crystal, case, theory, remark, result
aqueous-phase reaction of HO2⁻ with the silicon cluster model Si(OH)3-SiH3 that breaks the Si–Si bond but not the O–O bond, "3 additional explicit water molecules, 1 M etchant, associative mechanism", LC-ωPBE-D3(BJ)/SMD//B3LYP-D4, this method missed its lab check, Gibbs free energy of the product complex relative to the separated reactants at 25 °C -82.5 kJ/mol
"Br adsorbed on clean Ag(100), coverage 0.8 nm⁻²", "periodic surface cell, 1.33 nm² in area", r²SCAN+rVV10, -, number of back bonds broken in the simulation cell 0.0
Ta(N(CH3)2)2N adsorbed on N-terminated ε-TaN(10-11), -, r²SCAN+rVV10//rev-vdW-DF2, the same calculation in rev-vdW-DF2 missed its lab check, "formation energy ΔEf with respect to solid tantalum and gaseous CH4, NH3 and H2 -0.68 eV"
one Cl atom replacing one O atom in amorphous In-Ga-Zn oxide (In:Ga:Zn atomic ratio 5:1:6), "oxygen position formerly bound to four zinc atoms at 1.91, 1.93, 1.94 and 1.98 Å, Fermi level at the bottom of the conduction band, relative to half a molecule each of Cl2 and O2", HSE, a learned potential made the glass; not checked against measurements; one site in one model; in a larger cell the conduction band may take its electrons, ΔEf (charge -1) 2.92 eV